cubic ordered Hf$_{0.5}$Ti$_{0.5}$Ru in #225; DFT (r2SCAN); net magnetic moment μ 0.00 μB per atom
tetragonal Ni$_6$TiGe in #123; DFT (r2SCAN); net magnetic moment μ 0.00 μB per atom
ScHf5N5 in C2/m; r2SCAN+rVV10; net magnetic moment μ 0.00 μB per atom
orthorhombic ZnNi$_2$La$_2$ in #71; DFT (r2SCAN); net magnetic moment μ 0.00 μB per atom
orthorhombic CuV$_{72}$Ge$_{23}$N$_{24}$ in #42; DFT (r2SCAN) (remark: the magnetic order is undecided); net magnetic moment μ 0.01 μB per atom
trigonal CdMg$_2$Te$_3$ in #156; r2SCAN+rVV10; net magnetic moment μ 0.00 μB per atom
hexagonal V$_3$Ca$_5$O$_{13}$ in #176; DFT (r2SCAN); net magnetic moment μ 0.00 μB per atom
cubic Bi$_3$Sc$_4$ in #220; r2SCAN+rVV10; net magnetic moment μ 0.43 μB per atom